First-principles data

crystal & space group & system & functional & remark & surface energy [J/m2] \\
\hline
(001) pyrite-type OsSe$_2$ surface & - & 5.9 Å thin film & PBEsol & - & 1.33 \\
(100) IrCu$_2$Al$_3$ surface & Cmmm, No. 65 & 8.4 Å thin film & PBE & doubtful: it includes the strain energy of another functional's geometry & 1.11 \\
D023 ZrAl3 & I4/mmm & (100) surface, 8.0 Å film & PBEsol & - & 1.87 \\
Zr2Ta3 & R-3m & (0001) surface, 4.9 Å film & PBEsol & - & 2.00 \\